Task: estimate the mBJ result for Lu$_2$S$_2$Te (Immm, no. 71).
Answer: calculated largest energy gap near the Fermi level 2.534 eV and calculated energy gap between occupied and unoccupied states 2.534 eV

Q: What does DFT-HSE06 give for zincblende MgSe?
A: The average volume per atom is 26.3 A^3/atom.

Task: estimate the PET-OMat-S+D3(BJ) (machine-learned potential) result for GaAlS$_2$I$_2$ (Pc, no. 7).
Answer: average volume per atom 28.8 A^3/atom

Q: What does DFT-HSE06 give for Al$_2$Hg$_4$Cu$_2$TeSe$_7$ (Pm, no. 6)?
A: The calculated bandgap is 0.81 eV.

Q: What does DFT-r2SCAN give for V2NiRh (Cmcm)?
A: The average volume per atom is 12.6 A^3/atom.

Q: What does r2SCAN+D3(BJ) give for a Fe-on-Ga substitution (site 4 of 5) in Al$_3$Ga$_5$Te$_3$Se$_5$ (P3m1, no. 156) (substitution level 1/15)?
A: The lattice parameter a is 3.884 angstrom, the c is 32.85 angstrom, the mean dopant–neighbour distance over the 4 closest atoms is 2.456 angstrom and the change in cell volume per atom is -0.362 %.

Task: estimate the DFT-r2SCAN result for the (101) surface of BaCo2Si2 (I4/mmm) (11.1 Å film).
Answer: work function 4.09 eV

Q: What does r2SCAN+SOC give for the (10-10) surface of SrPt2CuSi2 (P-3m1) (14.4 Å film) (remark: doubtful: it includes the strain energy of another functional's geometry)?
A: The surface energy is 1.65 J m⁻².

Task: estimate the DFT-HSE06 result for a neutral Ge vacancy (9-fold site) in Rh$_6$ZrGe$_4$ (P$\bar{6}$m2, no. 187) (vs. pure elements, 33 atoms/cell) (remark: doubtful: it includes the strain energy of another functional's geometry).
Answer: energy of formation 4.01 eV

Task: estimate the r2SCAN+D4 result for Te substituting for Cl in Cs2AgInCl6 (I4/mmm) (1 in 18).
Answer: net spin magnetization integrated over the cell 1 Bohr magnetons and largest single-site spin moment (m$_{max}$) 0.536 Bohr magnetons

Task: estimate the DFT-PBEsol result for neutral interstitial Pd in Zn$_2$PdF$_6$ (P$\bar{3}$1m, no. 162) (supercell size: 27 atoms) (remark: doubtful: a missing or small moment may come from starting with too little spin, or none).
Answer: density of states within about 0.4 eV of the Fermi energy 0.300 states/eV per atom

Task: estimate the DFT (LDA) result for the (11-20) surface of La2CuSi (R3m) (6.3 Å film) (remark: doubtful: it includes the strain energy of another functional's geometry).
Answer: surface energy 1.15 J m⁻²

Experiment gives bulk CuGaTe2 (chalcopyrite, I-42d) a band gap of 1.24 eV (direct).
Q: What does DFT-HSE06 give for the (11-20) surface of CuGaTe2 (P3m1) (6.4 Å film)?
A: The calculated bandgap is 1.17 eV.

Q: What does PBEsol+DMFT give for Ti2AlO5 (Cmcm)?
A: The calculated bandgap is 0.00 eV.

Q: What does PET-OMAD-S (machine-learned potential) give for a Se-on-S substitution (site 2 of 2) in La$_8$As$_3$PS$_4$ (R$\bar{3}$m, no. 166) (substitution level 1/8)?
A: The substitution energy E$_{sub}$ is 0.40 eV.

Task: estimate the PBEsol+D3(BJ) result for a neutral Cl vacancy (site 2 of 3) in Hg2AsCl2 (C2/m) (40-atom cell, from the pure elements) (remark: doubtful: it includes the strain energy of another functional's geometry).
Answer: energy of formation 2.29 eV

Task: estimate the DFT-HSE06 result for the (110) surface of CaLa5 (P4/mmm) (5.1 Å film) (remark: doubtful: it includes the strain energy of another functional's geometry).
Answer: surface energy 0.65 J m⁻²

Q: What does DFT-HSE06 give for SnMn$_2$Mg$_3$Br$_{18}$ (P$\bar{1}$, no. 2)?
A: The net magnetization is 0.25 μB/atom.

Q: What does DFT-PBEsol give for Ir$_3$Sc$_4$ (R$\bar{3}$m, no. 166)?
A: The C$_{33}$ is 192.9 GPa, the C$_{44}$ is 62.82 GPa, the VRH Poisson's ratio is 0.327, the polycrystalline longitudinal elastic wave velocity v$_l$ is 4.636 km/s, the transverse elastic wave velocity in the polycrystal is 2.351 km/s and the elastic Debye temperature θ$_D$ is 298.4 K.

Q: What does LAK give for the (11$\bar{2}$0) facet of AlBN$_2$ (R3m, no. 160) (8.5 Å thick)?
A: The conduction band minimum below the vacuum level is 2.23 eV.

Q: What does DFT-HSE06 give for Sn$_2$Sc$_3$Zr$_3$ (Fmmm, no. 69)?
A: The density of states within about 0.4 eV of the Fermi energy is 0.945 states/eV per atom.

Task: estimate the DFT (LDA) result for a P-on-Te substitution in HfRb$_4$Te$_4$ (I$\bar{4}$2m, no. 121) (substitution level 1/16) (remark: doubtful: it includes the strain energy of another functional's geometry).
Answer: substitution energy E$_{sub}$ 2.25 eV

Task: estimate the DFT-r2SCAN result for a Cs-on-Rb substitution (site 2 of 2) in SnThRb$_2$S$_4$ (P2/m, no. 10) (substitution level 1/8).
Answer: lattice parameter a 7.421 angstrom, unit-cell parameter b 4.248 angstrom, c 7.998 angstrom, mean dopant–neighbour distance over the 6 closest atoms 3.472 angstrom and change in cell volume per atom 0.913 %

Task: estimate the r2SCAN+D4 result for neutral Te on the Hg site in Zn$_4$HgS$_2$Te$_3$ (R3m, no. 160) (supercell size: 40 atoms).
Answer: net spin magnetization integrated over the cell 2 Bohr magnetons and largest single-site spin moment (m$_{max}$) 0.562 Bohr magnetons

Q: What does DFT-PBEsol give for the (110) facet of Ge (P4$_2$/mnm, no. 136) (film thickness: 9.2 Å, termination: H)?
A: The surface energy γ relative to the bulk crystal and gas-phase H$_2$ is 0.313 J m⁻².

Q: What does DFT-PBEsol give for Fe$_4$MnGe$_3$ (Im$\bar{3}$m, no. 229)?
A: The average volume per atom is 11.3 A^3/atom.

Task: estimate the DFT-PBEsol result for an As-on-Si substitution (site 4 of 5) in Si$_5$C$_7$ (Pmm2, no. 25) (substitution level 1/20).
Answer: density of states within about 0.4 eV of the Fermi energy 0.120 states/eV per atom

Task: estimate the DFT-r2SCAN result for Ni$_{14}$Y$_3$La (R3m, no. 160).
Answer: ρ 8.077 g cm⁻³, average nearest-neighbor distance 2.509 angstrom, lattice parameter a 4.907 angstrom, c 36.29 angstrom, mean bond length at the Y site for 16-fold coordination 3.019 angstrom and mean bond length at the La site for 16-fold coordination 3.030 angstrom

Q: What does DFT-PBEsol give for Cd$_5$ZnSe$_3$Te$_2$S (Pm, no. 6)?
A: The bulk elastic modulus is 51 GPa.

Q: What does DFT (LDA) give for P substituting for In in zinc-blende InAs (F-43m) (1 in 16) (remark: doubtful: it includes the strain energy of another functional's geometry)?
A: The substitution energy E$_{sub}$ is 2.12 eV.

Q: What does PET-OMAD-S (machine-learned potential) give for HfTe$_4$ (P4/mcc, no. 124)?
A: The VRH shear modulus G is 23.98 GPa, the VRH-averaged elastic modulus E is 58.02 GPa, the C$_{11}$ is 82.85 GPa, the C$_{12}$ is 13.31 GPa, the C$_{13}$ is 6.48 GPa and the C$_{33}$ is 81.76 GPa.

Measurements on Sb2Se3 (Pnma) find an electron affinity of 4.15 eV.
Task: estimate the optB88-vdW result for the (010) surface of Sb2Se3 (P21/m) (8.0 Å film).
Answer: conduction band minimum below the vacuum level 4.01 eV